First-principles data

formula	symmetry	theory	remark	energy of mixing from SnSiC2 and GeSiC2 in the R3m structure [meV/atom]
SnGe3Si4C8	R3m	PBEsol+D3	doubtful: it includes the strain energy of another functional's geometry	16.54